a-ZrO2–TiO2 (93 mol% ZrO2, 7 mol% TiO2)
functional: r2SCAN with HSE06's shift
remark: a learned potential made the glass
calculated Tauc gap: 4.62 eV
refractive index at 633 nm: 2.226

amorphous Sb30Ge15Te55
functional: r2SCAN with HSE06's shift
remark: a learned potential made the glass; this method failed a lab check: Tauc gap, between like materials
calculated Tauc gap: 0.486 eV

a-Ta2O5–SiO2 (37.9 mol% Ta2O5, 62.1 mol% SiO2)
functional: r2SCAN with HSE06's shift
remark: a learned potential made the glass
calculated Tauc gap: 5.02 eV
refractive index at 633 nm: 1.799

a-As37Se63 (at.%)
functional: DFT (r2SCAN)
remark: a learned potential made the glass
static dielectric constant: 10.2

amorphous Hf68Nb17Si15 oxide
functional: r2SCAN with HSE06's shift
remark: a learned potential made the glass
calculated Tauc gap: 4.54 eV
refractive index at 633 nm: 2.022

amorphous Si68H20N12 at 2.412 g/cm³
functional: r2SCAN+rVV10
remark: a learned potential made the glass
Young's modulus: 114 GPa
mean coordination: 3.88
mean bond length: 2.193 Å
formation energy: 0.0121 eV/atom
pressure: 3.7 GPa

a-In2O3-SnO2-Ga2O3 (molar ratio 28.3:55.1:16.7)
functional: DFT (r2SCAN)
remark: a learned potential made the glass
static dielectric constant: 15.2

a-SiO2–BaO (90 mol% SiO2, 10 mol% BaO)
functional: r2SCAN with HSE06's shift
remark: a learned potential made the glass
calculated Tauc gap: 6.75 eV
refractive index at 633 nm: 1.511

a-Si62C38 (density 2.505 g/cm³)
functional: r2SCAN with HSE06's shift
remark: a learned potential made the glass; this method failed a lab check: refractive index
refractive index at 633 nm: 3.390

a-In12As38Te50 (at.%)
functional: DFT (r2SCAN)
remark: a learned potential made the glass
static dielectric constant: 22.8

a-HfO2–Nb2O5–Al2O3 (76.5 mol% HfO2, 12.3 mol% Nb2O5, 11.1 mol% Al2O3)
functional: DFT (r2SCAN)
remark: a learned potential made the glass
static dielectric constant: 21.5

a-Al2O3–TiO2 (70.9 mol% Al2O3, 29.1 mol% TiO2)
functional: DFT (r2SCAN)
remark: a learned potential made the glass
static dielectric constant: 11.0

a-In2O3-ZnO-Ga2O3 (molar ratio 73.2:21.4:5.4)
functional: r2SCAN with HSE06's shift
remark: a learned potential made the glass
refractive index at 633 nm: 2.153

a-SiO1.06N0.62
functional: DFT (r2SCAN)
remark: a learned potential made the glass
static dielectric constant: 5.67

a-In2O3–HfO2–Ga2O3–SnO2 (20.9 mol% In2O3, 39.2 mol% HfO2, 14.2 mol% Ga2O3, 25.7 mol% SnO2)
functional: DFT (r2SCAN)
remark: a learned potential made the glass
static dielectric constant: 15.2

a-SiO2–TeO2 (26 mol% SiO2, 74 mol% TeO2)
functional: r2SCAN with HSE06's shift
remark: a learned potential made the glass
calculated Tauc gap: 3.74 eV
refractive index at 633 nm: 2.006